Computed values

## hexagonal Hf9W4Se (hafnium tungsten selenide) (P63/mmc)
r²SCAN results
crystallographic density Dx: 14.13 g/cc
signed distance to the hull of all other phases (positive above): 6 meV atom⁻¹
crystal binding energy relative to isolated atoms: 6.81 eV atom⁻¹
N(EF): 0.73 per eV per atom

## monoclinic BiTa3O9 (bismuth tantalum oxide) (P21/m), (10-2) facet
r²SCAN results
γ_surf: 0.74 J/m^2

## ZrBi2 (Pnma)
r²SCAN results
E_f: -0.32 eV atom⁻¹

## tetragonal BaAl3Ge (barium aluminum germanide) (P4/mmm)
r²SCAN results
cell volume per atom: 23.6 Å³/atom

## CrVO3 (R-3)
HSE results
theoretical Eg: 2.74 eV

## hexagonal intermetallic ScPd2 (P6222)
GGA-PBEsol results
cell volume per atom: 16.1 Å³/atom

## TlLaMgTeO6 (P4/nmm), (001) surface
r2SCAN+rVV10 results
γ_surf: 0.87 J/m^2

## Sm3IrIn5 (P-62m)
GGA-PBEsol results
crystallographic density Dx: 9.33 g/cc
signed distance to the hull of all other phases (positive above): -4 meV atom⁻¹
N(EF): 0.44 per eV per atom

## orthorhombic Lu2TiO5 (lutetium titanium oxide) (Cmcm)
HSE results
E_f: -3.48 eV atom⁻¹

## orthorhombic AsInSe2Zn2 (Imm2)
DD-r2SCANH with spin-orbit coupling results
DD-r²SCANH direct–fundamental gap difference Eg,dir − Eg: 0.00 eV

## monoclinic AlGaO3 (C2/m)
r2SCAN+rVV10 results
bulk modulus K: 196 GPa

## AuSb16F47 (Cm)
optB86b-vdW results
E_f: -2.32 eV atom⁻¹